Calculated properties

According to PBEsol on r2SCAN+rVV10 geometries, a w-Al0.67Sc0.33N(0001) capacitor (Pt(111) electrodes, shorted, V = 0) (8 cation planes thick, ordered alloy with zigzag chains of the rarer cation, fcc Pt strained to fit the film, abrupt single-domain model, with Mo in place of the metal of the electrode's first plane at its top interface, at the bottom electrode) (remark: the same calculation in r2SCAN+rVV10 missed its lab check; an electrode reconstructed; includes any change in the interface's bonding) has a ΔφBn on switching P from pointing toward the electrode to pointing away from it of -0.45 eV.
According to r2SCAN ΔSCF on HSE06 geometries, a Ge atom (bonded to 5 O at 1.78 to 1.88 Å; 1.9 Å from the defect's centre; 5.0 Å into the amorphous GeO2 from the interface) at an O dangling bond (backed by one Ge) (charge -1; 4.4 Å into the amorphous GeO2 from the interface) in a stack of structural model 2 of GeO2 on (001)-oriented Ge (remark: atoms' shifts narrowly missed their lab check; one small model of the interface; includes this model's interface dipole) has a Ge 2p core-level shift relative to the mean binding energy inside defect-free Ge of 1.07 eV.
At the LC-ωPBE-D3(BJ)/SMD//B3LYP-D4 level, H3PO4-mediated Si–O bond breaking with H3O⁺ participation in the oxidized-SiGe model compound Si(OH)3-OGe(OH)3 in water (3 more waters included explicitly, 1 mol dm⁻³ etchant with its components already associated, proceeds associatively) (remark: this method missed its lab check) shows a Gibbs free energy of association of the separated reactants into the reactant complex at 25 °C of 19.9 kJ mol⁻¹, a ΔG(INT1, adduct) at 25 °C relative to separated reactants of 46.0 kJ mol⁻¹, a relative free energy of the second transition structure (H transfer) at 25 °C, with the sum of the isolated reactants set to zero of 55.4 kJ mol⁻¹, a ΔG(separated reactants → adduct Int2) at 25 °C of 55.4 kJ mol⁻¹ and a free energy of the product complex with respect to the isolated reactants at 25 °C of 25.1 kJ mol⁻¹.
According to PBEsol on HSE06 geometries, the Be–Sc complex (Be(Si)–Sc(Si)) in 4H-SiC (4H polytype, charge 0, spin 1/2, on the quasi-cubic site of Si and the quasi-cubic site of Si, about C1 symmetry, nucleus: Si with 3 C at 1.81 to 1.83 Å, 2.93 Å from the atom with the most spin) has a local spin population from Voronoi analysis of 0.051 electrons.
At the HSE06-D3(BJ)//r2SCAN+rVV10 level, the etch step (*O)3SiF + HF(g) + HF(g) → (*O)2SiF2 + *OH + HF(g) (HF breaking the Si-O back bond, with a second HF as the proton's relay) on amorphous SiO2 (4.1 OH/nm²) (starting geometry around one Si atom: Si-F bond of 1.59 Å, Si-O bonds of 1.60, 1.62 and 1.63 Å, in a cell of 1.45 nm²) (remark: not checked against measurements; one patch of a glass that a learned potential made; one site of one small amorphous model; the reference surface relaxed to a lower form; the surface is metastable, as it has a lower form) shows a total binding energy of the two co-adsorbed molecules before reaction (negative if bound) of -1.15 eV, a reaction energy from the separated reactants to the separated products of -1.01 eV, an energy of reaction at the most favorable site found, from isolated reactants to desorbed products of -1.54 eV and an energy of reaction from the isolated reactants to the adsorbed products, without desorption of -1.43 eV.
At the HSE06 ΔSCF on HSE06+D3(BJ) geometries level, a Hf atom (bonded to 6 O at 1.93 to 2.41 Å; 2.5 Å from the defect's centre; 6.1 Å into the amorphous HfO2 from the interface) at an O vacancy (charge +2; 4.2 Å into the amorphous HfO2 from the interface) in a stack of amorphous HfO2 film on a monolayer of WS2 (remark: atoms' shifts narrowly missed their lab check; one small model of the interface; the frozen core made Hf's shifts 21% too large in test molecules) shows a Hf 4f XPS peak shift toward higher binding energy from the average position inside the amorphous HfO2 before the defect is introduced of 0.49 eV.
At the HISS level, a silicon vacancy close to the Si(001)/HfO2 interface (4.6 Å into the Si from interface 2, the lower (001) face of Si against HfO2, at a site bonded to 4 Si) (remark: one site in one model; a nearby site is lower; a lower state of another sort isn't counted; the defect moves or rebonds away from this site; not converged with the cell's size; the same calculation in HSE06 missed its lab check) shows an effective correlation energy U for defect charge q = 0 of 0.87 eV and an effective correlation energy U for defect charge q = -1 of 0.28 eV.
At the DFT-r2SCAN level, Sb substituting for B (Sb(B)) in c-BAs (total spin moment of 0 μB in the +2 charge state and 1 μB in the +1 charge state) (remark: this method missed its lab check) shows an ε(2+/+) − Ev of 0.64 eV and an Ec − ε(2+/+) of 0.74 eV.
According to PBEsol ΔSCF on r2SCAN geometries, the Ge–Zr complex (Ge(La)–Zr(La)) in hexagonal La2O3 (charge -2, atom: O with 1 Zr at 2.03 Å and 2 La at 2.32 to 2.33 Å, 2.0 Å from the defect) (remark: such values missed their lab check) has an O 1s XPS chemical shift vs. the equivalent site in the defect-free crystal of -0.14 eV and an O 1s XPS chemical shift vs. the mean of all oxygen sites in the defect-free crystal of -0.01 eV.
According to r2SCAN+rVV10//rev-vdW-DF2, the reaction Ir(EtCp)(chd)* + H* → Ir(chd)* + EtCpH* on Ir(100) (EtCpH: 1-ethylcyclopentadiene, chd: 1,3-cyclohexadiene) (remark: the same calculation in rev-vdW-DF2 missed its lab check; an adsorbed state has a lower form, perhaps behind a barrier; only an estimate, as no saddle converged) has an Ea relative to separately adsorbed reactants of 0.02 eV.
According to DFT-r2SCAN, the Pt_Si–H complex near the Si(001)/SiO2 interface (in the silicon, 3.6 Å away from interface 1) (remark: one site in one model; not checked against measurements) has a dissociation energy for release of a free H atom, defect charge q = +1 in both initial and final states of 2.48 eV, a dissociation energy for release of a free H atom, defect charge q = 0 in both initial and final states of 2.30 eV, a dissociation energy for release of a free H atom, defect charge q = -1 in both initial and final states of 2.50 eV, a dissociation energy for release of a free H atom, defect charge q = -2 in both initial and final states of 2.39 eV, a binding energy Eb with respect to a free H atom (EF at the Si VBM, Eb > 0 if bound) of 2.35 eV and an E_bind (isolated H atom reference, EF = EV + Eg/2 of Si, > 0 if bound) of 2.30 eV.
According to PBE0-D3(BJ) on r2SCAN+rVV10 geometries, the reaction Ti-O + H2 → Ti-H + H-O of one molecule with one Ti-O bond in SrTiO3 (amorphous) (for one 1.99 Å bond taken as typical, with O (coordinated to 2 Ti and 2 Sr, at 86°, 97° and 101° to the bond) displaced from the attacked Ti (5-fold coordinated by O)) (remark: barely checked against measurements; a learned potential made the glass; other bonds change too; probably about 0.2 eV too low, to judge by coupled cluster on molecules; the search is unsure in glasses with a metal; reducing the cations instead may be far more favourable; includes the molecule's move from another atom, where it may react more easily) has an activation energy relative to the molecule's lowest-energy state next to the bond of 1.24 eV.
According to DFT-r2SCAN, MgZnO2 (Pmc2₁) with 3.12% Sb on the Mg site, 6.6×10²⁰ Sb atoms/cm³ (ordered alloy, neutral dopants in a periodic supercell, undoped r2SCAN lattice parameters, without SOC) (remark: not checked against measurements) has a host-core-aligned shift of the valence band maximum (VBM) with doping of -0.001 eV, a fraction of spectral weight preserved at the valence band edge of 91 %, a percentage contribution of antimony to the valence band maximum (VBM) of 0.0 %, a ΔE_CBM (doped minus undoped, host cores aligned) of 0.147 eV, a Bloch spectral weight of the CB edge of 88 % and an antimony character of the conduction band edge of 5.1 %.
According to transition-state theory on r2SCAN+rVV10, the reaction In(CH3)3(g) → In(CH3)2* + CH3* (dissociative adsorption) at the two atoms of one dimer (bare As and bare As) on clean InAs(001)-(2×4)β2 (top dimer, 2.96 nm² surface cell) (remark: this method missed its lab check on barriers; a barrierless path may exist) has a log10 r (r in s⁻¹ per free site), from the gas phase at 1 Torr and 400 °C of -2.2, a log10 r (r in s⁻¹ per free site), from the gas phase at 1 Torr and 550 °C of -1.7, a log10 r (r in s⁻¹ per free site), from the gas phase at 1 Torr and 700 °C of -1.2, a common logarithm of the rate constant in s⁻¹ for the adsorbed reactant to cross the barrier at 400 °C of 4.4, a common logarithm of the rate constant in s⁻¹ for the adsorbed reactant to cross the barrier at 550 °C of 5.9 and a common logarithm of the rate constant in s⁻¹ for the adsorbed reactant to cross the barrier at 700 °C of 6.9.
According to ωB97M-V//ωB97X-D3(BJ), the gas-phase reaction Al(CH3CH(CH3)O)(CH3)2 + Si(NH2)(OSiH3)3 → Al(CH3CH(CH3)O)(CH3)(NH2) + Si(CH3)(OSiH3)3 (second reactant: a molecular model of an amino group on oxide; surface modeled: silicon oxynitride) (remark: not checked against measurements) has a ΔH‡(298 K) relative to separated reactants on the singlet surface of 18.6 kJ mol⁻¹.
At the LAK on r2SCAN geometries level, a Ga atom (bonded to 4 O; 2.38 Å from the defect) at interstitial H (charge +1; as a hydroxyl; nearest metals Zn at 2.3 Å, Ga at 2.4 Å, Zn at 2.5 Å, Ga at 2.7 Å and Ga at 3.2 Å) in gallium zinc oxide (amorphous, 2 Ga per 1 Zn) (remark: such values missed their lab check; a learned potential made the glass; includes a lasting rearrangement of the glass) shows a ⁷¹Ga quadrupole coupling C_Q (eQV_zz/h) of 12.7 MHz.